First-principles data

Task: estimate the DD-PBE0 on HSE06 geometries result for a nearest-neighbor N_O–V_O pair in polar orthorhombic hafnia (Pca2₁) (charge 0, spin 1/2, on the O site with 3 Hf at a mean 2.10 Å and the O site with 4 Hf at a mean 2.18 Å, about C1 symmetry, nucleus: Hf with 5 O at 2.03 to 2.24 Å and 1 N at 2.07 Å, 3.94 Å from the atom with the most spin) (remark: the electron may be partly the host's own).
Answer: Voronoi atomic spin population ρ 0.135 electrons

Q: What does r2SCAN + T-matrix and Boltzmann transport give for the Ta_Si defect in silicon (Si) (neutral, 1 unpaired electron, 1e20 defects/cm³) (remark: this method missed its lab check; leaves out scattering by the defect's spin or reorientation; rough, as its electronic state depends on the k-points; sensitive to a small gap between the defect's levels)?
A: The κL reduction at 300 K is 70 % and the 1/κ_defective − 1/κ_pristine at 300 K is 14 m K/kW.

Q: What does RPBE//rev-vdW-DF2 give for the elementary step star-C4(ads) → CCC(ads) + C(ads) on the Si termination of CoSi₂(111) (star-C4: three bare carbon atoms around a fourth) (remark: the surface itself rearranges)?
A: The Ea from the adsorbed reactant is 1.27 eV.

Q: What does ωB97M-V without VV10//ωB97X-D3(BJ) give for gaseous SiH2F2 (name: difluorosilane)?
A: The dipole moment is 1.52 D and the mean static electronic polarisability is 3.86 Å3.

Q: What does rev-vdW-DF2//r2SCAN+rVV10 give for a full inhibitor layer of butanal (bound by butanal → C4H8O*) on Mo native oxide, modeled as a-MoO₃ with 4.1 OH/nm² (1.46 nm² cell, 4.8 molecules per nm²) (remark: r2SCAN+rVV10 missed its lab check on layers' densities and losses; one patch of a glass that a learned potential made; some protons have moved; this layer may not form)?
A: The mean energy of reaction per molecule is -0.52 eV and the energy change on re-adsorption of the most loosely bound inhibitor molecule is -0.46 eV.

Q: What does transition-state theory on rev-vdW-DF2//r2SCAN+rVV10 give for the reaction Ta(NMe2)5 → Ta(NMe2)4* + NMe2* (Ta(NMe2)5 = pentakis(dimethylamido)tantalum) on bare Ru(0001) surface (1.01 nm² cell, gas at 10 Pa) (remark: this method missed its lab check on sticking probabilities; crowded by its periodic images)?
A: The Arrhenius activation energy of the reaction from the adsorbed state at 250 °C is 0.07 eV, the log10 of the forward rate constant from the adsorbed state (s⁻¹) at 250 °C is 12.0, the common logarithm of the rate coefficient for the reverse process (per second) at 250 °C is 2.5 and the log10 of the reactive sticking coefficient at 250 °C is 0.0.

Task: estimate the ωB97X-D3(BJ) result for gaseous InMe(vinyl) (name: methyl(vinyl)indium).
Answer: center-to-ligand d_min(In–C) 2.167 Å, longest centre–ligand distance r_max(In–C) 2.184 Å and θ(C–In–C) 114 deg

Q: What does r2SCAN+rVV10 give for a C atom (bonded to 3 F and C) of intact adsorbed CF3COOH on dried amorphous SiO2, with strained, exposed Si and 1.4 free OH per nm² (coverage 0.69 per nm²) (remark: one small patch, and a learned potential made the glass; the surface is metastable, as it has a lower form; at best metastable, as a reacted form is lower)?
A: The shortest C–F bond length is 1.33 Å, the distance from C to its farthest bonded F neighbor is 1.34 Å, the carbon–carbon bond length is 1.54 Å and the height above the topmost non-hydrogen atom of the adsorbate-free surface is 1.8 Å.

Q: What does DFT-r2SCAN give for a freestanding (100) thin film (t = 1.79 nm) of aluminum (Al) (Fm-3m) (9 atomic layers)?
A: The geometry-optimised interlayer separation (layers 1 and 2 from the top) is 2.018 Å, the geometry-optimised interlayer separation (layers 2 and 3 from the top) is 2.006 Å and the geometry-optimised interlayer separation (layers 3 and 4 from the top) is 1.991 Å.

Q: What does LAK on r2SCAN geometries give for an H atom (neighbours Zn at 1.66 Å (which has 3 O), In at 2.00 Å (4 O); nearest O at 2.69 and 2.78 Å) at an O vacancy holding one H (charge +1; as H on metal; the missing O was bonded to 3 In and 1 Zn; nearest metals Zn at 1.8 Å, In at 2.1 Å, In at 2.4 Å, In at 2.5 Å and Ga at 3.6 Å) in InGaZnO₄ with an amorphous structure (remark: such values missed their lab check, which had only other elements; a learned potential made the glass)?
A: The ²H QCC (C_Q) is 0.073 MHz and the quadrupolar asymmetry is 0.05.

Task: estimate the PBE0-D3(BJ)/SMD//B3LYP-D4 with 12 explicit outer waters result for the aqueous half-reaction [Cu(C4H4O6)(H2O)3] + e⁻ ⇌ [Cu(C4H4O6)(H2O)2]⁻ + H2O (ligand, in any protonation state: L-tartrate) (remark: the method's mean absolute error on like measurements is 0.19 V).
Answer: standard redox potential (vs. SHE) -0.06 V

Task: estimate the transition-state theory on HSE06-D3(BJ)//r2SCAN+rVV10 result for the reaction Ru(EtCp)* + H2 → RuH(EtCp)* + H* (with that H on an atom that held the fragment) on β-Si3N4(0001) with 6.0 OH and 6.0 NH per nm², carrying the product of O-H* + Ru(EtCp)2 → O-Ru(EtCp)* + EtCpH (1.50 nm² cell, gas at 10 Pa) (remark: not checked against measurements; the slab has a lower form).
Answer: common logarithm of the rate coefficient for the reverse process (per second) at 250 °C 8.0